r2SCAN gives Al2Au2Sn(0001) surface (space group P63/mmc) (top layer Sn, then Au) a work function Φ of 4.28 eV.
r2SCAN predicts that the (101) facet of Mo2C (dimolybdenum carbide) (space group Pnnm) (top layer Mo, then C) has a work function Φ of 4.17 eV. Experiment gives Mo2C (phase not stated) a work function of 4.74 eV.
r2SCAN predicts that CoGeHf(001) surface (space group Pnma) (top layer Co, then Ge) has a directionally averaged tensile surface stress of 2.6 N/m.
HSE06 gives interstitial Zr in HfZr3O8 (space group I-42m) (remark: further charges may be stable) a (4+/2+) defect level above the top of the valence band of 3.65 eV, a (4+/2+) defect level below the bottom of the conduction band of 2.18 eV, a (2+/+) defect level above the top of the valence band of 4.22 eV, a (2+/+) defect level below the bottom of the conduction band of 1.62 eV, a (+/0) defect level above the top of the valence band of 4.37 eV and a (+/0) defect level below the bottom of the conduction band of 1.47 eV.
r2SCAN predicts that BiCu2O4(211) surface (space group I41/a) (top layer O, then Cu, from the bulk band edges) has a conduction band minimum below the vacuum level of 5.45 eV.
r2SCAN predicts that tetragonal yttrium dicarbide(001) surface (space group I4/mmm) (top layer C, then Y) has a work function Φ of 4.22 eV.
r2SCAN predicts that C4RuSc3(20-1) surface (space group C2/m) (top layer a half-occupied layer of Sc, then 2 C, Sc and Ru) has a Δz of surface Sc (positive away from the slab center) of -0.14 Å.
r2SCAN gives the (001) surface of LuAlO3 (space group Pnma) (ending in O over 2 O and Lu, from the bulk band edges) a conduction band minimum below the vacuum level of -0.34 eV.